ordered Ta0.5Nb0.5 (space group Pm-3m) by anisotropic Eliashberg theory in PBEsol, with spin-orbit coupling → superconducting temperature by anisotropic Eliashberg theory, with spin-orbit coupling 10.9 K